First-principles data

crystal	space group	system	functional	remark	result
CrCd4In7Sn4As16	I-4	-	r²SCAN+rVV10	the magnetic order is undecided	maximum magnetic moment on an individual atom 3.05 Bohr magnetons; saturation magnetization 0.04 T; magnitude of the spin polarization at the Fermi level 100 %; energy advantage of parallel spin alignment over the best alternative arrangement 2 meV per magnetic atom
Ag8IrV7F48	P-1	-	DFT-r2SCAN	-	bulk modulus B 17 GPa
ZrNi3Ge2	C2/m	-	DFT-r2SCAN	-	mean atomic volume 13.8 A^3/atom
sulvanite-type Cu3TaTe4	-	-	r²SCAN+rVV10	-	mean atomic volume 25.7 A^3/atom
ScGe3	Cmcm	-	DFT-PBEsol	-	ΔH_f -0.48 eV per atom
Zn2SiO4-IV	-	Ar(i) defect	DFT-r2SCAN	-	volume change on inserting one Ar atom 23.2 Å^3; net cell magnetic moment change ΔM for one added Ar atom 0.00 Bohr magnetons
PrCuGa2	Cmmm	-	DFT-r2SCAN	-	mean atomic volume 19.7 A^3/atom
BaAg2Te2	Pnma	-	r²SCAN+rVV10	-	calculated density 6.79 g/cm3; energy relative to the most stable decomposition products -22 meV atom⁻¹; cohesive energy 3.61 eV per atom